Q: What does WC give for Si2S3O [C2]?
A: The mixing enthalpy with respect to I-42d SiS2 and I-42d SiO2 is 72.11 meV per atom.